Computed values

Calculations on Pt2Al (space group Pmma) with r2SCAN yield a V/N of 14.6 Å³/atom.